Simulation summary

crystal & space group & method & remark & result \\
\hline
InGdPtGe2 & I-4m2 & r2SCAN & - & elastic constant C44 -7.17 GPa; largest atomic spin magnetic moment 7.123 μB \\
CaAl2Cu4 & I4/mmm & PET-OMAD-S (machine-learned potential) & - & elastic constant C44 38.15 GPa; Poisson's ratio from the Hill-averaged bulk and shear moduli 0.295; longitudinal wave speed cL in a polycrystal 5.248 km s⁻¹; transverse sound velocity vt of the polycrystalline aggregate 2.829 km s⁻¹; Debye characteristic temperature from elastic data 383.9 K \\
Co3NiCu8 & P-3m1 & PET-OMat-S (machine-learned potential) & - & elastic constant C44 51.76 GPa; maximum zone-centre phonon frequency ω_max of the modelled cell 267.4 cm^-1; mixing enthalpy with respect to P-3m1 NiCu2 and P-3m1 CoCu2 7.354 meV atom⁻¹; Poisson's ratio from the Hill-averaged bulk and shear moduli 0.323; longitudinal wave speed cL in a polycrystal 5.191 km s⁻¹; transverse sound velocity vt of the polycrystalline aggregate 2.657 km s⁻¹ \\
Ba2CuAg & R3m & PET-OMat-S (machine-learned potential) & - & elastic constant C44 3.71 GPa; Poisson's ratio from the Hill-averaged bulk and shear moduli 0.222; longitudinal wave speed cL in a polycrystal 2.035 km s⁻¹; transverse sound velocity vt of the polycrystalline aggregate 1.216 km s⁻¹; Debye characteristic temperature from elastic data 116.6 K \\
In5AlP6 & P3m1 & GFN1-xTB (tight binding) & - & elastic constant C44 20.75 GPa; Poisson's ratio from the Hill-averaged bulk and shear moduli 0.330; calculated Vickers hardness (empirical relation) 3.939 GPa; longitudinal wave speed cL in a polycrystal 4.921 km s⁻¹; transverse sound velocity vt of the polycrystalline aggregate 2.481 km s⁻¹; Debye characteristic temperature from elastic data 280.6 K \\
InAsS4 & I-4 & PET-OMAD-S+D3(BJ) (machine-learned potential) & doubtful: it relaxed to a cell whose proportions differ from the given one's by over 8% & elastic constant C44 24.77 GPa; Poisson's ratio from the Hill-averaged bulk and shear moduli 0.253; longitudinal wave speed cL in a polycrystal 3.452 km s⁻¹; transverse sound velocity vt of the polycrystalline aggregate 1.985 km s⁻¹; Debye characteristic temperature from elastic data 230.4 K \\
MgV2Rh3 & P4/mmm & PET-OMat-S (machine-learned potential) & - & elastic constant C44 87.17 GPa; Poisson's ratio from the Hill-averaged bulk and shear moduli 0.299; longitudinal wave speed cL in a polycrystal 5.411 km s⁻¹; transverse sound velocity vt of the polycrystalline aggregate 2.896 km s⁻¹; Debye characteristic temperature from elastic data 396.5 K \\
MgCd2Zn2Se5 & I-4m2 & PET-MAD-S 1.6 (machine-learned potential) & - & elastic constant C44 27.52 GPa; Poisson's ratio from the Hill-averaged bulk and shear moduli 0.329; longitudinal wave speed cL in a polycrystal 3.998 km s⁻¹; transverse sound velocity vt of the polycrystalline aggregate 2.020 km s⁻¹; Debye characteristic temperature from elastic data 228.2 K \\
TaZrWMo & F-43m & PBEsol & - & elastic constant C44 46.37 GPa; Poisson's ratio from the Hill-averaged bulk and shear moduli 0.380; longitudinal wave speed cL in a polycrystal 4.609 km s⁻¹; transverse sound velocity vt of the polycrystalline aggregate 2.028 km s⁻¹; Debye characteristic temperature from elastic data 264.1 K \\
YPdCdGe2 & I-4m2 & MACE-MPA-0 (machine-learned potential) & - & elastic constant C44 22.53 GPa; Poisson's ratio from the Hill-averaged bulk and shear moduli 0.358; longitudinal wave speed cL in a polycrystal 4.083 km s⁻¹; transverse sound velocity vt of the polycrystalline aggregate 1.917 km s⁻¹; Debye characteristic temperature from elastic data 237.6 K \\
LaAgW2O8 (silver lanthanum double tungstate) & I-4 & PET-OMAD-S (machine-learned potential) & - & elastic constant C44 16.36 GPa; maximum zone-centre phonon frequency ω_max of the modelled cell 892.1 cm^-1; Poisson's ratio from the Hill-averaged bulk and shear moduli 0.402; longitudinal wave speed cL in a polycrystal 3.758 km s⁻¹; transverse sound velocity vt of the polycrystalline aggregate 1.521 km s⁻¹; Debye characteristic temperature from elastic data 212.8 K \\
AgGaGeSe4 & I-4 & PET-OMat-S (machine-learned potential) & - & elastic constant C44 23.93 GPa; Poisson's ratio from the Hill-averaged bulk and shear moduli 0.259; longitudinal wave speed cL in a polycrystal 3.214 km s⁻¹; transverse sound velocity vt of the polycrystalline aggregate 1.834 km s⁻¹; Debye characteristic temperature from elastic data 203.8 K \\
Ba2RhCu2 & R-3m & PET-MAD-S 1.6 (machine-learned potential) & - & elastic constant C44 2.83 GPa; Poisson's ratio from the Hill-averaged bulk and shear moduli 0.356 \\
TaNi2Cu & I4/mmm & MACE-MPA-0 (machine-learned potential) & - & elastic constant C44 130.4 GPa; Poisson's ratio from the Hill-averaged bulk and shear moduli 0.306; longitudinal wave speed cL in a polycrystal 5.231 km s⁻¹; transverse sound velocity vt of the polycrystalline aggregate 2.764 km s⁻¹; Debye characteristic temperature from elastic data 393.0 K \\
Nb4N2PAs & P-6m2 & MACE-MPA-0 (machine-learned potential) & - & elastic constant C44 149.1 GPa; Poisson's ratio from the Hill-averaged bulk and shear moduli 0.335; longitudinal wave speed cL in a polycrystal 7.244 km s⁻¹; transverse sound velocity vt of the polycrystalline aggregate 3.610 km s⁻¹; Debye characteristic temperature from elastic data 506.3 K \\
Sn8CSi & I-4 & HSE06 & - & elastic constant C44 45.87 GPa; Poisson's ratio from the Hill-averaged bulk and shear moduli 0.238; longitudinal wave speed cL in a polycrystal 4.268 km s⁻¹; transverse sound velocity vt of the polycrystalline aggregate 2.501 km s⁻¹; Debye characteristic temperature from elastic data 270.0 K \\